DFT results

At the AM05 level, Bi substituting for Pb (7-fold site) in Pb3Zr2TiO9 (Cm) (1 in 9) (remark: doubtful: it includes the strain energy of another functional's geometry) shows an energy of substitution of 1.64 eV.
At the r2SCAN level, Bi substituting for Te in Cu4TiTe4 (I-42m) (1 in 16) shows an energy of substitution of 1.72 eV.
According to LDA, a Se substitutional on Te in TiSTe (P2/m, No. 10) (1 out of 8) (remark: doubtful: it includes the strain energy of another functional's geometry) has an energy of substitution of -0.62 eV.
At the HSE06 level, Lu substituting for Zr in rock-salt ZrN (Fm-3m) (1 in 27) shows an energy of substitution of 0.00 eV.
According to HSE06, a Sn substitutional on Ga in Ti2Ga (I4/mmm, No. 139) (1 out of 9) has an energy of substitution of 0.47 eV.
At the PET-MAD-S 1.6 (machine-learned potential) level, a Ge substitutional on In (10-fold site) in NiIn5 (I4/mcm, No. 140) (1 out of 20) shows an energy of substitution of 0.49 eV.
At the r2SCAN level, a Cd substitutional on Ga (3-fold site) in Ga2B5N6As (Cm, No. 8) (1 out of 6) (remark: doubtful) shows an energy of substitution of 2.60 eV.
According to r2SCAN, a Cd substitutional on In in SrAu2In (R-3m, No. 166) (1 out of 8) has an energy of substitution of 0.15 eV.